DFT results

[r2SCAN+rVV10] HgCdBe3Se5 [C2221]: ρ = 5.79 g/cm3, decomposition energy (negative if stable) = 48 meV/atom, cohesive energy per atom = 3.43 eV atom⁻¹
[r²SCAN] intermetallic CaPtGa2 [Cmcm]: ρ = 8.15 g/cm3, decomposition energy (negative if stable) = -9 meV/atom, cohesive energy per atom = 4.21 eV atom⁻¹, N(EF) = 0.41 per eV per atom
[r²SCAN] intermetallic W2Os [P42/mnm]: ρ = 20.05 g/cm3, decomposition energy (negative if stable) = 40 meV/atom, cohesive energy per atom = 8.00 eV atom⁻¹, N(EF) = 0.63 per eV per atom
[r2SCAN+U] Ba8GeMo7O32 [P2]: ρ = 4.86 g/cm3, decomposition energy (negative if stable) = 52 meV/atom
[r²SCAN] intermetallic PdIn [P6/mmm]: ρ = 9.04 g/cm3, decomposition energy (negative if stable) = 20 meV/atom, cohesive energy per atom = 3.80 eV atom⁻¹, N(EF) = 0.40 per eV per atom
[r²SCAN] C40 NbSi2 [P6222]: ρ = 5.67 g/cm3, decomposition energy (negative if stable) = -125 meV/atom, cohesive energy per atom = 5.78 eV atom⁻¹, N(EF) = 0.34 per eV per atom; vs measured: density 5.69 g/cm³
[r²SCAN] BaRuO3 [Cmcm]: ρ = 6.83 g/cm3, decomposition energy (negative if stable) = 141 meV/atom, cohesive energy per atom = 5.28 eV atom⁻¹
[r²SCAN] intermetallic Hf3Ti5Al [P-62c]: ρ = 7.81 g/cm3, decomposition energy (negative if stable) = 55 meV/atom, cohesive energy per atom = 5.20 eV atom⁻¹, N(EF) = 0.50 per eV per atom
[r²SCAN] LiHgAl3Si3O12 [P-1]: ρ = 4.54 g/cm3, decomposition energy (negative if stable) = 45 meV/atom, cohesive energy per atom = 5.84 eV atom⁻¹
[r²SCAN] beta-SO3: ρ = 2.38 g/cm3, decomposition energy (negative if stable) = -185 meV/atom, cohesive energy per atom = 3.99 eV atom⁻¹; vs measured: density 2.42 g/cm³ (asbestos-like form); SO3 (phase not stated): cohesive energy 1480.8 kJ/mol (298 K)
[r²SCAN] Bi8Cu7S15 [Pm]: ρ = 6.14 g/cm3, decomposition energy (negative if stable) = 67 meV/atom, cohesive energy per atom = 3.29 eV atom⁻¹, N(EF) = 0.14 per eV per atom
[r²SCAN] bismuth scandium oxide (BiScO4) [Cmmm]: ρ = 6.83 g/cm3, decomposition energy (negative if stable) = 22 meV/atom, cohesive energy per atom = 5.08 eV atom⁻¹
[r2SCAN+rVV10] cerium thorium oxide (CeThO4) [P-3m1]: ρ = 8.71 g/cm3, decomposition energy (negative if stable) = 59 meV/atom, cohesive energy per atom = 7.63 eV atom⁻¹
[r²SCAN] sodium silver aluminum oxide (Na3AgAl4O8) [P-4]: ρ = 3.49 g/cm3, decomposition energy (negative if stable) = 32 meV/atom, cohesive energy per atom = 5.32 eV atom⁻¹
[r2SCAN+U] palladium tantalum molybdenum oxide (PdTa12Mo11O48) [Fmm2]: ρ = 7.88 g/cm3
[r2SCAN+U] strontium scandium vanadium oxide (Sr8ScV3O16) [P-1]: ρ = 5.06 g/cm3, decomposition energy (negative if stable) = 16 meV/atom